Relaxed structures from a DFT study of interstitial O near the interface of GeO2 on Ge(001)

They can include metastable forms and reference structures, such as a clean host or a free molecule. Learned potentials proposed many of the starting structures, and made any amorphous part.

A periodic cell (Ge124H6O64, charge -2), relaxed in r2SCAN:
194
Lattice="11.3532 0 0 0 11.3532 0 0.4811 -0.3806 28.5721" pbc="T T T"
O 5.026 4.774 0.131
H 4.406 9.262 0.092
O 5.746 0.519 0.566
O 3.177 2.784 0.827
O 8.605 8.166 0.772
H 11.155 5.335 0.977
Ge 2.036 7.391 1.218
Ge 7.184 1.314 1.291
Ge 9.798 9.396 1.321
Ge 1.997 1.604 1.477
Ge 4.28 3.991 1.543
Ge 10.189 4.282 1.516
Ge 3.875 9.106 1.506
Ge 7.48 7.07 1.682
Ge 8.625 11.148 2.614
Ge 2.937 5.609 2.749
Ge 0.236 8.335 2.661
Ge 3.114 11.136 2.697
Ge 0.2 2.703 2.769
Ge 5.93 2.746 2.839
Ge 5.768 8.329 2.857
Ge 8.781 5.544 3.019
Ge 10.086 1.203 4.087
Ge 1.566 9.839 4.137
Ge 4.511 1.213 4.175
Ge 1.578 4.153 4.205
Ge 7.226 9.82 4.168
Ge 7.293 4.12 4.315
Ge 4.428 6.863 4.267
Ge 10.25 6.999 4.271
Ge 3.058 2.691 5.537
Ge 8.755 2.655 5.594
Ge 3.009 8.391 5.564
Ge 8.721 8.429 5.562
Ge 0.167 11.227 5.574
Ge 5.863 5.518 5.702
Ge 0.242 5.55 5.696
Ge 5.903 11.224 5.658
Ge 1.601 1.307 6.983
Ge 10.143 4.104 7.04
Ge 7.315 6.996 7.014
Ge 4.445 9.79 7.014
Ge 10.126 9.816 7.027
Ge 7.336 1.278 7.06
Ge 4.444 4.066 7.054
Ge 1.661 6.978 7.072
Ge 3.028 -0.106 8.389
Ge 8.728 5.571 8.411
Ge 0.21 8.401 8.437
Ge 5.897 8.398 8.437
Ge 8.765 -0.113 8.474
Ge 0.234 2.722 8.455
Ge 5.906 2.698 8.455
Ge 3.072 5.533 8.462
Ge 4.439 1.294 9.839
Ge 7.319 4.16 9.837
Ge 1.635 9.832 9.832
Ge 10.179 1.311 9.904
Ge 1.632 4.143 9.906
Ge 4.503 6.946 9.859
Ge 10.146 6.97 9.857
Ge 7.324 9.821 9.864
Ge 5.884 -0.09 11.23
Ge 3.059 8.392 11.201
Ge 0.259 -0.126 11.296
Ge 3.084 2.731 11.311
Ge 8.768 2.803 11.263
Ge 5.921 5.539 11.289
Ge 0.216 5.594 11.308
Ge 8.747 8.396 11.285
Ge 7.25 1.416 12.59
Ge 4.669 9.606 12.572
Ge 1.674 1.288 12.739
Ge 4.472 4.178 12.748
Ge 7.402 6.888 12.702
Ge 1.638 7.053 12.687
Ge 10.176 9.82 12.704
Ge 10.185 4.164 12.77
Ge 8.671 -0.015 13.891
Ge 0.278 2.706 14.124
Ge 3.022 5.636 14.099
Ge 5.962 8.25 14.091
O 3.918 10.241 14.056
Ge 5.897 2.766 14.157
Ge 8.8 5.598 14.197
Ge 0.291 8.465 14.185
Ge 2.824 0.178 14.612
Ge 7.31 9.88 15.278
Ge 10.069 1.29 15.396
Ge 1.667 4.185 15.53
Ge 7.28 4.234 15.583
Ge 10.225 7.031 15.626
Ge 4.316 7.099 15.596
Ge 4.568 1.448 15.792
Ge 1.46 9.902 15.882
Ge 9.114 8.99 16.615
Ge 8.957 2.945 16.791
Ge 10.776 10.822 16.83
Ge 6.039 -0.198 16.879
Ge 11.385 5.312 16.942
Ge 5.671 5.568 16.907
Ge 3.398 3.214 17.01
Ge 2.959 8.482 17.271
O 10.155 4.103 17.359
O 4.482 4.472 17.672
H 7.001 0.552 17.799
O 6.497 6.488 18.195
O 8.349 8.883 18.237
O 8.425 2.189 18.32
H 0.62 5.624 18.302
O 2.553 2.568 18.436
Ge 4.719 9.765 18.385
O 10.683 0.236 18.451
O 2.106 7.505 18.581
O 3.961 -0.229 19.25
O 10.667 7.57 19.293
O 6.674 3.885 19.567
Ge 9.184 8.442 19.702
O 5.509 8.779 19.652
O 1.078 9.817 19.679
Ge 8.19 3.012 19.826
Ge 6.38 7.267 19.757
Ge 0.947 8.074 19.772
Ge 11.034 10.84 19.975
Ge 2.582 3 20.12
O 9.57 4.002 20.192
O 3.792 4.217 20.426
O 1.072 3.765 20.502
O 7.965 7.501 20.506
O 9.711 9.855 20.602
Ge 5.48 4.444 20.741
Ge 3.933 0.24 20.916
O 5.642 6.171 20.927
O 11.47 0.771 21.032
O 2.823 1.569 21.087
O 7.992 1.901 21.163
Ge 10.898 3.917 21.319
O 5.549 0.719 21.375
O 1.197 7.661 21.451
O 3.451 10.225 21.877
O 10.811 5.498 21.999
Ge 6.532 1.939 22.133
O 5.889 3.569 22.206
O 10.639 2.798 22.631
O 5.657 8.447 22.564
Ge 11.203 1.146 22.715
Ge 0.383 6.761 22.728
Ge 4.361 9.488 23.169
O 10.015 0.045 23.299
O 3.399 2.854 23.621
O 7.678 6.435 23.616
O 10.424 7.58 23.599
O 1.278 1.008 23.71
O 1.69 6.196 23.737
Ge 6.084 7.17 23.717
O 6.904 1.546 23.773
O 4.651 6.115 23.839
H 3.93 3.558 24.014
O 3.179 8.576 24.075
O 4.938 10.819 24.15
Ge 9.2 6.71 24.546
Ge 3.151 6.865 24.463
Ge 6.474 0.098 24.649
Ge 2.098 2.26 24.62
O 7.839 10.36 24.563
Ge 9.417 -0.258 24.923
O 0.967 3.559 24.866
O 9.963 5.186 24.959
O 5.976 8.164 25.167
O 10.321 9.79 25.61
H 9.341 0.986 25.778
Ge 11.134 4.284 25.913
O 8.688 7.565 25.995
O 2.812 1.573 26.058
O 3.041 6.502 26.159
O 6.341 0.651 26.299
O 1.579 10.35 26.34
Ge 7.052 7.959 26.52
O 0.54 7.758 26.573
O 10.295 2.959 26.71
Ge 11.515 9.435 26.807
Ge 2.62 0.171 27.078
O 0.655 5.141 27.152
Ge 1.674 6.598 27.319
O 6.365 6.578 27.319
O 6.903 9.44 27.438
O 4.133 10.696 27.409
O 8.119 4.345 27.638
Ge 5.874 10.881 27.553
Ge 9.335 3.183 28.187
O 10.931 9.777 28.419
O 1.779 0.626 28.534
O 8.549 1.619 28.474
Ge 6.953 5.38 28.471

A periodic cell (Ge124H6O64, charge -1, net moment 1 μB), relaxed in r2SCAN:
194
Lattice="11.3532 0 0 0 11.3532 0 0.4811 -0.3806 28.5721" pbc="T T T"
H 4.311 9.251 0.016
O 4.99 4.798 0.07
O 5.774 0.573 0.576
O 3.138 2.811 0.785
O 8.546 8.212 0.753
H 11.122 5.416 0.995
Ge 7.209 1.363 1.294
Ge 2.012 7.413 1.269
Ge 9.735 9.45 1.287
Ge 1.94 1.637 1.402
Ge 3.837 9.145 1.448
Ge 4.261 4.006 1.481
Ge 10.162 4.344 1.504
Ge 7.431 7.092 1.637
Ge 0.169 8.377 2.623
Ge 8.586 11.171 2.622
Ge 0.157 2.732 2.726
Ge 2.927 5.61 2.72
Ge 3.023 11.159 2.654
Ge 5.899 2.778 2.8
Ge 5.709 8.339 2.823
Ge 8.721 5.578 2.998
Ge 4.46 1.236 4.104
Ge 10.048 1.247 4.059
Ge 7.16 9.845 4.137
Ge 1.495 9.866 4.106
Ge 1.53 4.178 4.162
Ge 4.373 6.893 4.247
Ge 10.196 7.03 4.232
Ge 7.235 4.159 4.289
Ge 3 2.698 5.489
Ge 2.93 8.41 5.54
Ge 8.653 8.441 5.53
Ge 8.684 2.677 5.567
Ge 0.177 5.566 5.647
Ge 5.815 11.243 5.611
Ge 11.445 11.239 5.555
Ge 5.79 5.534 5.685
Ge 1.547 1.317 6.933
Ge 7.244 1.298 7.006
Ge 4.372 4.072 7.02
Ge 10.078 4.128 6.995
Ge 1.581 6.987 7.032
Ge 7.25 7.018 6.979
Ge 4.367 9.812 6.973
Ge 10.041 9.829 7.003
Ge 2.952 -0.106 8.365
Ge 0.155 2.72 8.396
Ge 5.827 2.703 8.435
Ge 2.983 5.53 8.422
Ge 8.648 5.572 8.379
Ge 5.809 8.415 8.392
Ge 11.469 8.389 8.408
Ge 8.628 11.237 8.425
Ge 4.371 1.287 9.816
Ge 10.06 1.313 9.798
Ge 7.243 4.174 9.818
Ge 4.428 6.949 9.8
Ge 10.044 6.97 9.837
Ge 1.559 9.813 9.787
Ge 7.204 9.827 9.85
Ge 1.551 4.129 9.852
Ge 8.671 2.771 11.22
Ge 11.477 5.561 11.249
Ge 2.979 8.35 11.171
Ge 11.438 11.195 11.161
Ge 5.763 -0.115 11.259
Ge 2.995 2.716 11.261
Ge 5.822 5.553 11.26
Ge 8.624 8.4 11.256
Ge 1.509 1.231 12.547
Ge 7.155 1.42 12.591
Ge 1.506 7.041 12.631
Ge 4.373 9.727 12.637
Ge 4.412 4.155 12.708
Ge 10.082 4.156 12.709
Ge 7.217 6.974 12.702
Ge 10.105 9.777 12.652
Ge 8.636 -0.01 13.841
Ge 11.578 2.672 14.024
Ge 2.942 5.623 14.025
Ge 2.848 11.102 13.964
Ge 8.692 5.634 14.133
Ge 5.794 2.741 14.168
Ge 5.785 8.386 14.151
Ge 0.367 8.594 14.161
O 3.984 0.984 14.686
Ge 10.103 1.24 15.342
Ge 7.347 9.91 15.31
Ge 1.676 4.08 15.43
Ge 10.286 7.01 15.424
Ge 7.267 4.195 15.546
Ge 4.255 7.01 15.6
Ge 2.07 10.411 16.263
Ge 3.972 0.802 16.515
Ge 9.252 8.932 16.523
Ge 8.994 2.923 16.735
Ge 11.002 10.788 16.729
Ge 11.401 5.288 16.782
Ge 5.641 5.469 16.909
Ge 6.135 11.079 17.041
Ge 3.287 3.105 17.081
O 10.125 4.157 17.285
Ge 3.107 8.427 17.363
O 4.505 4.295 17.624
H 7.01 0.592 17.939
H 0.664 5.727 18.096
O 8.486 8.812 18.147
O 6.311 6.485 18.225
O 8.503 2.198 18.29
O 10.712 0.159 18.36
O 2.249 2.901 18.527
Ge 4.937 9.591 18.5
O 2.195 7.522 18.674
O 10.779 7.537 19.313
O 4.081 10.99 19.26
O 6.853 3.937 19.624
Ge 9.268 8.383 19.642
Ge 8.346 3.006 19.812
Ge 6.46 7.157 19.834
Ge 1.018 8.089 19.842
O 1.116 9.837 19.77
O 5.67 8.712 19.856
Ge 11.031 10.839 19.924
Ge 2.618 3.04 20.218
O 9.783 3.929 20.163
O 3.965 4.124 20.423
O 8.109 7.353 20.427
O 9.717 9.829 20.538
Ge 5.626 4.375 20.812
Ge 4.024 0.198 20.896
O 11.375 0.826 20.963
O 2.87 1.491 20.979
O 1.273 3.826 20.984
O 8.115 1.852 21.111
O 5.774 6.096 21.063
O 5.639 0.685 21.356
Ge 10.956 3.919 21.453
O 1.243 7.622 21.518
O 3.524 10.219 21.9
Ge 6.679 1.854 22.112
O 10.783 5.488 22.156
O 6.021 3.473 22.259
O 5.707 8.403 22.613
Ge 11.141 1.12 22.669
O 10.557 2.765 22.703
Ge 0.402 6.767 22.803
Ge 4.432 9.484 23.186
O 10.006 -0.04 23.252
O 3.393 2.791 23.546
O 1.228 0.981 23.657
O 7.107 1.424 23.731
O 7.71 6.415 23.738
O 10.447 7.611 23.662
Ge 6.115 7.157 23.798
H 3.913 3.506 23.932
O 1.683 6.258 23.892
O 4.664 6.126 23.966
O 3.227 8.617 24.107
O 5.033 10.815 24.154
Ge 2.085 2.217 24.547
Ge 3.176 6.927 24.548
Ge 9.246 6.741 24.629
Ge 6.584 0.045 24.656
O 7.927 10.272 24.68
Ge 9.517 -0.323 24.913
O 1.017 3.558 24.865
O 10.054 5.261 25.113
O 6.014 8.217 25.205
O 10.521 9.762 25.536
H 9.487 0.925 25.767
O 2.801 1.476 25.959
Ge 11.247 4.302 25.964
O 8.738 7.633 26.063
O 6.425 0.662 26.286
O 3.084 6.694 26.279
O 1.727 10.131 26.487
Ge 7.09 8.008 26.552
O 10.378 2.992 26.755
O 11.796 7.694 26.906
Ge 11.536 9.415 26.884
Ge 2.646 0.138 27.052
O 0.868 5.076 27.204
O 6.383 6.593 27.284
Ge 1.735 6.605 27.426
O 6.9 9.45 27.525
O 4.19 10.779 27.465
O 8.106 4.332 27.616
Ge 5.929 10.934 27.556
Ge 9.35 3.211 28.177
Ge 6.938 5.381 28.426
O 10.793 9.902 28.395
O 1.745 0.671 28.452
O 8.598 1.636 28.482

A periodic cell (Ge124H6O64), relaxed in r2SCAN:
194
Lattice="11.3532 0 0 0 11.3532 0 0.4811 -0.3806 28.5721" pbc="T T T"
O 5.003 4.834 0.105
H 4.338 9.281 0.05
O 5.778 0.587 0.583
O 3.15 2.844 0.812
O 8.569 8.242 0.782
H 11.13 5.445 1.01
Ge 7.202 1.38 1.312
Ge 2.021 7.446 1.29
Ge 9.753 9.485 1.306
Ge 1.956 1.666 1.424
Ge 4.272 4.038 1.509
Ge 10.171 4.375 1.528
Ge 3.853 9.178 1.478
Ge 7.445 7.124 1.653
Ge 8.597 11.202 2.644
Ge 0.173 2.765 2.745
Ge 2.939 5.646 2.745
Ge 0.186 8.412 2.653
Ge 3.041 11.194 2.684
Ge 5.907 2.801 2.828
Ge 5.728 8.368 2.848
Ge 8.734 5.612 3.022
Ge 4.473 1.267 4.143
Ge 10.064 1.28 4.078
Ge 1.517 9.901 4.136
Ge 1.544 4.21 4.185
Ge 7.18 9.872 4.163
Ge 7.251 4.186 4.31
Ge 4.393 6.922 4.271
Ge 10.209 7.062 4.261
Ge 3.013 2.74 5.523
Ge 8.703 2.707 5.59
Ge 2.958 8.445 5.564
Ge 8.671 8.473 5.564
Ge 0.108 11.275 5.579
Ge 5.838 11.267 5.641
Ge 0.196 5.599 5.674
Ge 5.809 5.562 5.709
Ge 1.566 1.349 6.962
Ge 7.264 1.329 7.029
Ge 10.097 4.157 7.022
Ge 1.6 7.033 7.049
Ge 7.27 7.042 7.01
Ge 4.401 9.832 7.013
Ge 10.061 9.87 7.031
Ge 4.383 4.12 7.056
Ge 2.979 -0.078 8.388
Ge 5.84 2.73 8.448
Ge 0.177 2.753 8.428
Ge 8.669 5.599 8.409
Ge 0.142 8.432 8.43
Ge 5.843 8.431 8.447
Ge 8.646 -0.081 8.459
Ge 3.003 5.603 8.457
Ge 4.404 1.306 9.838
Ge 10.083 1.341 9.833
Ge 7.251 4.193 9.827
Ge 10.076 7.009 9.849
Ge 1.594 9.844 9.816
Ge 1.575 4.187 9.861
Ge 4.447 6.998 9.882
Ge 7.245 9.85 9.897
Ge 11.494 -0.124 11.194
Ge 3.044 2.78 11.246
Ge 8.687 2.809 11.232
Ge 5.788 -0.095 11.294
Ge 5.85 5.558 11.303
Ge 11.49 5.6 11.27
Ge 3.02 8.449 11.264
Ge 8.679 8.42 11.306
Ge 1.395 1.494 12.5
Ge 7.226 1.4 12.591
Ge 1.606 7.008 12.64
Ge 10.01 4.268 12.715
Ge 7.228 7.004 12.722
Ge 10.158 9.83 12.699
Ge 4.442 4.145 12.757
Ge 4.419 9.822 12.774
Ge 8.65 -0.027 13.911
O 1.986 0.707 13.98
Ge 11.457 2.819 14.021
Ge 2.987 5.601 14.088
Ge 0.281 8.393 14.139
Ge 5.879 2.702 14.18
Ge 8.639 5.662 14.172
Ge 5.804 8.372 14.171
Ge 3.252 10.994 14.609
Ge 7.373 9.839 15.34
Ge 10.133 1.246 15.359
Ge 1.659 4.073 15.449
Ge 10.227 6.949 15.542
Ge 7.304 4.153 15.582
Ge 4.317 6.982 15.633
Ge 4.709 1.225 15.817
Ge 1.622 9.609 15.887
Ge 9.244 8.925 16.572
Ge 10.968 10.755 16.73
Ge 9.019 2.876 16.785
Ge 3.362 2.991 16.921
Ge 11.416 5.246 16.859
Ge 5.671 5.423 16.901
Ge 6.194 11.07 17.038
O 10.156 4.098 17.342
Ge 3.002 8.26 17.396
O 4.466 4.263 17.522
H 7.124 0.424 18.015
H 0.672 5.676 18.173
O 6.363 6.436 18.198
O 8.482 8.762 18.181
O 8.503 2.166 18.331
O 10.82 0.133 18.358
O 2.5 2.475 18.383
Ge 4.755 9.667 18.42
O 2.219 7.335 18.766
O 3.974 11.043 19.236
O 10.745 7.427 19.393
O 6.748 3.889 19.553
Ge 9.255 8.333 19.685
O 5.566 8.729 19.702
O 1.134 9.695 19.671
Ge 8.266 3.022 19.825
Ge 6.39 7.189 19.782
Ge 1.012 7.962 19.882
Ge 11.103 10.749 19.909
Ge 2.615 2.949 20.06
O 9.634 4.028 20.205
O 3.861 4.147 20.293
O 1.133 3.754 20.477
O 8.008 7.404 20.459
O 9.753 9.795 20.524
Ge 5.52 4.382 20.724
Ge 3.984 0.203 20.893
O 11.522 0.69 20.966
O 2.877 1.536 21.049
O 5.668 6.105 20.968
O 8.057 1.89 21.139
O 5.616 0.671 21.317
Ge 10.97 3.893 21.322
O 1.262 7.621 21.577
O 3.509 10.204 21.881
Ge 6.592 1.882 22.099
O 10.92 5.418 22.126
O 5.896 3.491 22.183
Ge 11.234 1.069 22.644
O 10.688 2.723 22.579
O 5.692 8.393 22.593
Ge 0.432 6.726 22.842
O 10.043 -0.028 23.238
Ge 4.425 9.485 23.174
O 3.382 2.838 23.579
O 10.442 7.558 23.646
O 1.28 0.956 23.689
O 7.012 1.494 23.73
O 7.705 6.414 23.742
Ge 6.117 7.171 23.803
H 3.909 3.54 23.981
O 4.674 6.138 23.999
O 1.699 6.247 23.957
O 3.227 8.625 24.111
O 5.028 10.822 24.131
Ge 6.566 0.081 24.645
Ge 2.095 2.223 24.579
Ge 9.238 6.727 24.641
Ge 3.192 6.944 24.584
O 7.927 10.333 24.643
Ge 9.526 -0.289 24.895
O 0.978 3.528 24.879
O 10.047 5.249 25.127
O 6.032 8.25 25.197
O 10.493 9.778 25.551
H 9.508 0.967 25.74
O 2.818 1.507 26
Ge 11.249 4.308 25.987
O 8.74 7.637 26.065
O 6.41 0.677 26.285
O 3.103 6.744 26.321
O 1.711 10.172 26.486
Ge 7.094 8.029 26.552
O 10.387 3.009 26.802
O 11.796 7.724 26.924
Ge 11.527 9.444 26.889
Ge 2.653 0.153 27.073
O 0.886 5.099 27.206
O 6.383 6.621 27.294
Ge 1.736 6.635 27.44
O 6.912 9.471 27.526
O 4.192 10.778 27.479
O 8.115 4.364 27.643
Ge 5.932 10.948 27.56
Ge 9.35 3.237 28.21
Ge 6.946 5.418 28.44
O 10.803 9.931 28.412
O 1.764 0.676 28.487
O 8.595 1.665 28.513

A periodic cell (Ge124H6O64), relaxed in r2SCAN:
194
Lattice="11.3532 0 0 0 11.3532 0 0.4811 -0.3806 28.5721" pbc="T T T"
H 4.353 9.269 0.037
O 5.014 4.802 0.087
O 5.793 0.554 0.567
O 3.168 2.802 0.806
O 8.587 8.209 0.769
H 11.154 5.399 0.997
Ge 7.224 1.35 1.282
Ge 2.04 7.418 1.259
Ge 9.769 9.454 1.296
Ge 1.974 1.629 1.429
Ge 4.288 4.004 1.493
Ge 10.187 4.332 1.506
Ge 3.87 9.149 1.464
Ge 7.459 7.091 1.635
Ge 0.205 8.373 2.633
Ge 8.61 11.169 2.626
Ge 0.185 2.728 2.74
Ge 2.951 5.614 2.721
Ge 3.063 11.156 2.686
Ge 5.932 2.767 2.801
Ge 5.742 8.334 2.834
Ge 8.75 5.571 3.001
Ge 4.511 1.232 4.127
Ge 10.077 1.236 4.067
Ge 7.197 9.838 4.146
Ge 1.533 9.853 4.128
Ge 1.562 4.178 4.17
Ge 10.228 7.02 4.24
Ge 7.269 4.143 4.294
Ge 4.403 6.885 4.253
Ge 3.045 2.704 5.494
Ge 8.689 8.432 5.539
Ge 8.716 2.661 5.578
Ge 2.97 8.397 5.562
Ge 0.122 11.228 5.566
Ge 5.866 11.23 5.637
Ge 5.819 5.518 5.685
Ge 0.212 5.56 5.664
Ge 1.606 1.303 6.918
Ge 7.295 1.283 7.041
Ge 4.399 4.08 7.048
Ge 10.118 4.103 7.003
Ge 7.286 6.994 6.974
Ge 4.419 9.793 6.995
Ge 10.077 9.815 7.021
Ge 1.615 6.981 7.059
Ge 0.234 2.704 8.381
Ge 5.85 2.687 8.443
Ge 8.681 5.55 8.376
Ge 0.152 8.385 8.434
Ge 5.857 8.376 8.409
Ge 2.992 11.234 8.369
Ge 3.014 5.542 8.474
Ge 8.691 11.223 8.47
Ge 4.384 1.285 9.83
Ge 10.201 1.283 9.805
Ge 7.27 4.155 9.808
Ge 10.075 6.941 9.835
Ge 1.608 9.81 9.81
Ge 1.575 4.116 9.882
Ge 4.464 6.963 9.868
Ge 7.247 9.785 9.862
Ge 8.793 2.773 11.123
Ge 5.744 11.178 11.234
Ge 3.005 2.696 11.302
Ge 5.864 5.527 11.287
Ge 11.475 5.531 11.279
Ge 3.026 8.414 11.251
Ge 8.673 8.351 11.275
Ge 0.22 11.191 11.261
Ge 7.467 1.149 12.317
Ge 1.601 6.963 12.62
Ge 1.603 1.249 12.726
Ge 10.067 4.131 12.747
Ge 4.398 4.162 12.723
Ge 7.224 6.966 12.721
Ge 10.236 9.67 12.655
Ge 4.365 9.825 12.782
O 7.014 2.08 13.757
Ge 8.744 11.154 13.803
Ge 11.539 2.676 14.097
Ge 2.958 5.598 14.089
Ge 0.279 8.302 14.143
Ge 8.632 5.594 14.172
Ge 5.764 8.356 14.151
Ge 2.967 -0.107 14.29
Ge 5.643 2.956 14.449
Ge 9.978 1.242 15.323
Ge 7.29 9.879 15.277
Ge 1.587 4.145 15.493
Ge 10.137 6.964 15.567
Ge 4.222 7.051 15.632
Ge 7.191 4.344 15.732
Ge 1.52 9.784 15.725
Ge 4.393 1.286 15.773
Ge 9.126 8.964 16.566
Ge 10.847 10.798 16.702
Ge 8.857 2.882 16.759
Ge 6.006 -0.203 16.885
Ge 11.3 5.262 16.897
Ge 3.229 3.081 17.003
Ge 5.55 5.564 17.013
O 10.131 3.988 17.259
Ge 2.919 8.441 17.302
O 4.431 4.282 17.56
H 6.909 0.629 17.793
O 8.352 8.824 18.173
O 10.826 0.205 18.323
O 8.405 2.174 18.33
H 0.503 5.604 18.262
O 6.149 6.571 18.342
Ge 4.688 9.763 18.418
O 2.39 2.613 18.489
O 2.046 7.449 18.571
O 3.944 -0.192 19.231
O 10.629 7.539 19.347
O 6.825 4.037 19.621
Ge 9.159 8.464 19.676
O 1.093 9.761 19.693
Ge 8.285 3.055 19.826
Ge 0.919 8.024 19.799
O 5.456 8.868 19.764
Ge 6.29 7.336 19.906
Ge 11.079 10.844 19.887
O 9.744 3.958 20.124
Ge 2.639 3.05 20.159
O 3.927 4.215 20.313
O 7.93 7.57 20.517
O 9.69 9.932 20.478
O 1.226 3.892 20.717
Ge 5.571 4.469 20.79
Ge 3.991 0.272 20.905
O 11.512 0.781 20.948
O 2.905 1.614 21.109
O 5.678 6.189 21.104
O 8.07 1.947 21.158
O 5.63 0.722 21.319
Ge 10.967 3.917 21.37
O 1.214 7.578 21.463
O 3.507 10.265 21.875
Ge 6.605 1.925 22.116
O 10.792 5.453 22.141
O 5.923 3.538 22.227
Ge 11.239 1.103 22.645
O 10.651 2.745 22.619
O 5.692 8.446 22.571
Ge 0.389 6.75 22.781
O 10.086 -0.043 23.222
Ge 4.417 9.524 23.161
O 3.431 2.858 23.623
O 10.431 7.603 23.621
O 1.299 0.995 23.671
O 7.024 1.513 23.74
O 7.696 6.428 23.692
Ge 6.103 7.18 23.746
O 4.651 6.155 23.933
O 1.679 6.276 23.87
H 3.936 3.57 24.034
O 3.213 8.645 24.071
O 5.024 10.844 24.137
Ge 3.169 6.957 24.521
Ge 6.572 0.09 24.637
Ge 2.109 2.25 24.582
Ge 9.228 6.74 24.595
O 7.928 10.337 24.6
Ge 9.528 -0.291 24.869
O 0.998 3.567 24.854
O 10.041 5.265 25.092
O 6.012 8.228 25.165
O 10.467 9.776 25.559
H 9.501 0.975 25.7
O 2.793 1.531 26.021
Ge 11.239 4.321 25.954
O 8.723 7.627 26.03
O 6.429 0.666 26.284
O 3.082 6.723 26.255
O 1.699 10.19 26.449
Ge 7.076 8.002 26.518
O 10.388 3.006 26.757
O 11.805 7.729 26.9
Ge 11.529 9.447 26.876
Ge 2.652 0.151 27.064
O 0.861 5.106 27.189
O 6.379 6.592 27.271
Ge 1.738 6.629 27.404
O 6.9 9.443 27.494
O 4.192 10.767 27.451
Ge 5.933 10.927 27.542
O 8.125 4.339 27.626
Ge 9.364 3.21 28.18
Ge 6.953 5.393 28.418
O 10.82 9.915 28.412
O 1.774 0.634 28.497
O 8.614 1.634 28.479
